1. trigonal ordered CdS0.875Se0.125 (No. 156): HSE12 theoretical widest band gap in the vicinity of the Fermi level 2.109 eV, theoretical E_LUMO − E_HOMO 2.109 eV
2. tetragonal intermetallic Co5Pt4Ni4 (No. 87): PBEsol DOS near EF (about ±0.4 eV) 1.200 states/eV per atom, spin polarisation of the electronic states near the Fermi level -51.73 %, largest atomic spin magnetic moment 1.818 Bohr magnetons
3. Sc4RuZnGa2 (R-3m), (10-10) surface, 4.0 Å film: PBEsol γ_surf 1.64 J/m²
4. monoclinic lanthanum diselenide (LaSe2) (No. 14), (001) slab, 4.2 Å slab: r2SCAN mean nearest-neighbor separation 2.727 Å, film thickness (nucleus to nucleus) 3.268 Å, minimum atomic pair distance r_min 2.408 Å
5. (001) monoclinic intermetallic YNiAu surface (No. 14), 3.4 Å slab: r2SCAN work function 3.51 eV
6. Rb2KRhCl6 (P-3m1), Te substituting for Cl, 1 in 18: N12 total magnetization of the cell 1 Bohr magnetons, largest atomic spin magnetic moment 0.366 Bohr magnetons
7. tetragonal intermetallic TiMo5Ir2 (No. 115), V_Mo⁰ (next to 2 Ti), periodic cell with 32 atoms: r2SCAN DOS near EF (about ±0.4 eV) 0.946 states/eV per atom
8. (001) orthorhombic intermetallic Sr2Pd surface (No. 62), 19.3 Å slab: HSE06 (remark: doubtful: it includes the strain energy of another functional's geometry) γ_surf 0.37 J/m²